When an O vacancy in amorphous In-Ga-Zn oxide (In:Ga:Zn = 2:1:3) is calculated with HISS (remark: a learned potential made the glass; leaves out levels buried in the valence band; some of its traps are shallow in r2SCAN, and may ionise in a larger cell), the σ(occupied KS defect level) over sites, q = 0 is 0.49 eV.

When an In atom (bonded to 5 O at 2.07 to 2.21 Å) in amorphous form of InGaZnO4 (defect-free, quenched sample 1) is calculated with r2SCAN meta-GGA (remark: such values missed their lab check, which had only other elements; a learned potential made the glass; the sign means little, as η is near 1), the indium-115 quadrupolar coupling C_Q is -164 MHz and the EFG tensor asymmetry is 0.94.

We ran r²SCAN+rVV10 on anatase TiO2 ((100) film at -2% biaxial strain, space group Imma) (remark: not checked against measurements) and found that its strain energy E_strain relative to the zero-stress cell is 28.7 meV per formula unit and its mean in-plane stress σ_∥ (tension positive) is -7.3 GPa.

When the etch step (*O)2(*SiH)SiF + HF(g) + H2O(g) → (*O)(*SiH)SiF2 + *OH + H2O(g) (HF breaking the Si-O back bond, with H2O as the proton's relay; O inserted in two of its back bonds) on Si(100)-(2×1):H with one H per dimer atom (1.18 nm² cell) is calculated with rev-vdW-DF2//r²SCAN+rVV10 (remark: r2SCAN+rVV10 missed its lab check on barriers), the reaction barrier measured from the adsorbed initial state is 0.69 eV, the saddle-point energy relative to the separated-reactant asymptote is -0.14 eV and the E(TS) − E(adsorbed products) is 0.73 eV.

We ran transition-state theory on ωB97M-V//r²SCAN+rVV10 on the reaction O-SiH3* + N2O → O-SiH2(OH)* + N2 (oxidant's insertion; following O-H* + SiH3(NiPr2) → O-SiH3* + HNiPr2; the grafted Si is bonded to one O of the surface) on hydroxylated α-cristobalite SiO2(101) with 4.9 single silanols per nm² (1.63 nm² cell) (remark: not checked against measurements) and found that its log10(k/s⁻¹) from the adsorbed state at 300 °C is -5.4 and its log10(k/s⁻¹) from the adsorbed state at 400 °C is -2.7.

We ran ωB97M-V//ωB97X-D3(BJ) on the gas-phase dissociation HfCp2Cl⁺ → HfCp2⁺ + Cl (remark: not checked against measurements) and found that its dissociation energy at 0 K is 4.86 eV.

When one Sr atom on a defect-free, freestanding hexagonal SiO2 bilayer is calculated with RPBE on r²SCAN+rVV10 geometries (remark: the same calculation in r2SCAN+rVV10 missed its lab check), the E_bind at the most favourable binding site, free-atom reference, positive when bound is -0.57 eV and the relative energy of the permeation transition state (reference: isolated atom) is 2.62 eV.

We ran transition-state theory on optB88-vdW//r²SCAN+rVV10 on MoCl5 adsorbed on a full inhibitor layer of butyl(dimethylamino)dimethylsilane (bound by SiMe2(nBu)(NMe2) + H* → SiC6H15* + C2H7N; 2.7 per nm²), less one molecule per cell, on OH-terminated amorphous Al2O3 (7.2 OH nm⁻²) (1.11 nm² cell, gas at 10 Pa) (remark: not checked against measurements; one patch of a glass that a learned potential made; the reference layer relaxed to a lower form; the slab has a lower form; with estimated vibrations) and found that its log10(equilibrium coverage) of the molecularly adsorbed species at 400 °C, as a fraction of sites and with reactions neglected is -4.9.